Q: What does r²SCAN+D3(BJ) give for WMo2SSe5 (Cm, #8)?
A: The formation energy is -0.8 eV/atom.

Q: What does optB88-vdW give for RhSn2 (I4/mcm, #140)?
A: The density of states within about 0.4 eV of the Fermi level is 0.389 states/eV per atom.

Q: What does r²SCAN+SOC give for a neutral Pd vacancy (VPd) in PdTe2 (Pnma, #62) (24-atom supercell, Te-rich conditions) (remark: doubtful: it includes the strain energy of another functional's geometry)?
A: The formation energy is 0.6 eV.

Q: What does DFT-r2SCAN give for a (11-20)-oriented CaPdAgZn surface (R3m, #160) (thickness t = 4.4 Å)?
A: The mean distance to the nearest neighbour is 2.653 Å, the distance between the film's outermost nuclei is 2.621 Å and the shortest distance between two atoms is 2.457 Å.

Q: What does DFT-r2SCAN give for a (010) film of Hf5TaC6 (~15 Å thick ({110} of the parent cubic lattice), outermost C replaced by Si)?
A: The work function is 4.9 eV.

Q: What does DFT-HSE06 give for In replacing Al (InAl) in Ca3Al2Si2 (C2/m, #12) (1 of 10 replaced)?
A: The substitution energy is 0.2 eV.

Task: estimate the DFT-PBEsol result for Zn2Hg3S2Te3 (Cm, #8).
Answer: volume 28 Å³/atom

Task: estimate the MACE-MPA-0+D3(BJ) (machine-learned potential) result for Li4HfTi3Rh4Pb4 (P-43m, #215).
Answer: volume 16 Å³/atom